Simulation summary

| Compound | Case | Method | Result |
|---|---|---|---|
| association complex formed by SiF4 and AlCl3 in the gas phase before they exchange ligands to yield SiClF3 and AlCl2F | singlet | ωB97X-D3(BJ) | Al–F separation for the bond created by the reaction 2.05 Å; Mayer bond order of the Al–F bond formed in the reaction 0.30 |
| gaseous AlF | name: aluminium monofluoride | ωB97X-D3(BJ) | interatomic distance d(Al-F) 1.670 Å |
| gaseous AlF(OH)2 | - | PBE0-D3(BJ) | d(Al-F), centre to ligand 1.642 Å; d(Al-O), centre to ligand 1.682 Å; q<sub>IAO</sub> of the central Al 1.62 e; Q<sub>Bader</sub> of the central Al 2.54 e |
| gaseous AlF3(CO) | - | PBE0-D3(BJ) | d(Al-F), centre to ligand 1.643 Å; d(Al-C), centre to ligand 2.190 Å; q<sub>IAO</sub> of the central Al 1.61 e; Q<sub>Bader</sub> of the central Al 2.57 e |